First-principles data

1. SrLa2Te2F4 [I4/mmm]: GW (G₀W₀@HSE06) calculated minimum direct energy gap 2.042 eV
2. ZrGeSb [P4/nmm], uniaxial strain ∥ [001]: +1%: DFT-PBEsol (remark: without LO-TO splitting) highest optical phonon frequency at Γ 217 cm⁻¹
3. WSTe [P-3m1], same cell size and shape as HfSTe: optB88-vdW calculated VBM–CBM gap 0.00 eV
4. Al3PAs2 [Imm2]: PET-MAD-S 1.6 (machine-learned potential) (remark: without LO-TO splitting) highest optical phonon frequency at Γ 413 cm⁻¹
5. SnGe7C4 [P3m1], +0.5% uniaxial strain along [11-20]: hybrid DFT (HSE06) calculated VBM–CBM gap 0.00 eV
6. Sc2In2AlN5 [R-3m]: revTPSS harmonic average of the effective mass of holes over crystal directions 0.624 m_e
7. Ba2SrO3 [P-3m1]: DFT-PBEsol softest optical mode frequency at q = 0 (negative if unstable) 56.04 cm⁻¹, mean electronic dielectric constant ε_∞ 4.184, lattice thermal conductivity (κ_xx + κ_yy + κ_zz)/3 at 300 K 2.387 W/mK, lattice thermal conductivity perpendicular to the c axis at 300 K 2.370 W/mK, lattice thermal conductivity parallel to c (300 K) 2.420 W/mK, directionally averaged lattice thermal conductivity at 300 K without isotope scattering 2.390 W/mK
8. Ti3N [P6322]: DFT-PBEsol (remark: doubtful) electrical resistivity at 300 K 72.2 μΩ cm